* PbFeO(BO3) (Pnma, No. 62): HSEsol Fe spin moment 3.96 μ_B
* Fe2BP3O12 (P6_3/m, No. 176): r2SCAN+U Fe spin moment 4.02 μ_B
* filled skutterudite PrFe4P12: RPBE (remark: 4f moments left out) Fe spin moment 0.00 μ_B
* Fe2SiO4 (Pnma, No. 62): vdW-DF3-opt2 Fe spin moment 3.36 μ_B; vs experiment: ordered moment = 3.9 μB (olivine, for Fe, Fe II site, neutron diffraction)